1. tetragonal LaSb<sub>2</sub>O<sub>4</sub>I (#123): DFT-HSE06 wavenumber of the lowest-lying optical phonon at the Brillouin zone centre (negative if imaginary) -39.84 cm^-1
2. L12 MnPt<sub>3</sub> (#221), -1.6% equibiaxial strain in (110): WC magnetic moment per atom 1.1 μB per atom; vs experiment: unstrained MnPt3 (Cu3Au type, Pm-3m): saturation moment per atom 1.03 μB (77 K)
3. tetragonal ordered Al<sub>0.5</sub>Ga<sub>0.5</sub>N (#115): PET-MAD-S 1.6 (machine-learned potential) formation energy from the elements -1.2 eV per atom
4. MnIrBr₆ (manganese iridium bromide) (R3̄, rhombohedral): DFT-PBEsol DOS within ~0.4 eV of E<sub>F</sub> 0.570 states/eV per atom, highest Γ-point phonon frequency of the simulation cell 212.5 cm^-1, largest local magnetic moment (spin contribution) 3.898 Bohr magnetons
5. Sc2InGaN4 (P2/m), +2.4% biaxial strain in the (001) plane: DD-r2SCANH calculated E<sub>g</sub>^dir 2.971 eV
6. monoclinic ZnN<sub>2</sub>F<sub>2</sub> (#12), pressure: 2 GPa: SevenNet-l3i5+D3(BJ) (machine-learned potential) wavenumber of the lowest-lying optical phonon at the Brillouin zone centre (negative if imaginary) 43.12 cm^-1
7. rhombohedral Bi2Te3 (R-3m), +1.5% uniaxial strain along [11-20]: r2SCAN+D3(BJ) wavenumber of the lowest-lying optical phonon at the Brillouin zone centre (negative if imaginary) 38.25 cm^-1
8. tetragonal Cs<sub>2</sub>SnCl<sub>3</sub>I (#107): DFT (LDA) (remark: without LO-TO splitting) top zone-centre optical mode 179 cm^-1
9. tetragonal Na<sub>2</sub>SrSbF (#123): DFT-HSE06 mass density 3.872 g cm⁻³, average nearest-neighbor distance 2.629 Å, lattice parameter a 4.797 Å, c-axis length 5.112 Å, mean distance d<sub>avg</sub> of the 12 nearest atoms from the Sb site 3.468 Å
10. tetragonal PtPdAgAl (#99): DFT-PBEsol room-temperature resistivity 4 μΩ-cm
11. orthorhombic Ir<sub>3</sub>WO<sub>8</sub> (#71): DFT-r2SCAN mass density 11.32 g cm⁻³, average nearest-neighbor distance 1.961 Å, lattice parameter a 6.296 Å, b lattice parameter 6.393 Å, c-axis length 6.474 Å, mean nearest-neighbour (NN) distance of iridium for a coordination number of 6 2.009 Å
12. tetragonal K<sub>2</sub>MgGeSe<sub>4</sub> (#121): PET-MAD-S 1.6 (machine-learned potential) formation energy from the elements -1.1 eV per atom
13. Li3TaTe4 (P-43m): PBEsol+SOC average electron effective mass 1.35 mₑ
14. TlLiMg3O4 (Cm): DD-r2SCANH+SOC calculated E<sub>g</sub>^dir 4.748 eV
15. tetragonal InY<sub>2</sub>Ag (#123): vdW-DF3-opt1 wavenumber of the lowest-lying optical phonon at the Brillouin zone centre (negative if imaginary) 82.05 cm^-1
16. Pd3PtTe4 (C2/m): DFT-PBEsol mass density 10.07 g cm⁻³, average nearest-neighbor distance 2.773 Å, lattice parameter a 13.35 Å, b lattice parameter 4.167 Å, c-axis length 7.221 Å, angle between the a and c axes of the conventional cell 122.7 deg